Simulation summary

Calculations on the transition state of the gas-phase protolysis Ti(CH3)2Cp2 + N2H4 → Ti(NH2NH)(CH3)Cp2 + CH4 (reaction path with spin multiplicity 1) with ωB97X-D3(BJ) yield a breaking Ti–C bond length of 2.80 Å, a Mayer bond order of the scissile titanium–carbon bond of 0.45, a breaking H–N bond length of 1.24 Å, a Mayer bond order of the scissile hydrogen–nitrogen bond of 0.39, a distance between the Ti and N atoms of the bond being made of 2.18 Å and a Mayer bond order of the forming Ti-N bond of 0.68.
Calculations on the saddle point for the gas-phase Ti(CH3)Cl3 + SiH(CH3)3 → TiHCl3 + Si(CH3)4 ligand-exchange reaction (reaction path with spin multiplicity 1) with ωB97X-D3(BJ) yield a breaking Ti–C bond length of 2.22 Å, a Mayer bond order of the scissile titanium–carbon bond of 0.72, a breaking Si–H bond length of 1.68 Å, a Mayer bond order of the scissile silicon–hydrogen bond of 0.35, a distance between the Ti and H atoms of the bond being made of 1.69 Å and a Mayer bond order of the forming Ti-H bond of 0.55.
Calculations on the gas-phase ligand exchange Ti(CH3)2I2 + Al(CH3)3 → Ti(CH3)3I + Al(CH3)2I with ωB97X-D3(BJ) yield a length of the newly formed Ti–C bond in the first product of 2.04 Å, a MBO(Ti–C) for the new bond in the first product of 1.15, a Hirshfeld partial charge on the Ti atom of the first product of 0.47 e, a r_Al–I (new bond in product 2) of 2.47 Å, an Al-I Mayer BO (bond formed, product 2) of 1.13 and a Hirshfeld partial charge q(Al) in the second product of 0.53 e.